| Crystal | System | Theory | Remark | Excess stress per surface in the direction of the 5.43 Å cell edge (positive values tensile) [N/m] | Excess in-plane normal force per unit width per face perpendicular to the 5.43 Å cell edge (positive in tension) [N/m] | per-face excess shear stress magnitude along the 5.43 Å cell vector [N/m] |
|---|---|---|---|---|---|---|
| vacuum-separated ZrO$_2$ (011) slab containing 8 cation planes and constructed from the non-centrosymmetric orthorhombic structure (space group Pca2_1) | c as the polar axis, biaxial strain of +3%, no adsorbates, positive and negative faces defined by the unrelaxed slab's polarization | r2SCAN+rVV10 | not checked against measurements; the film left that phase as it relaxed, and what it became depends on the search | -4.99 | 6.99 | 0.02 |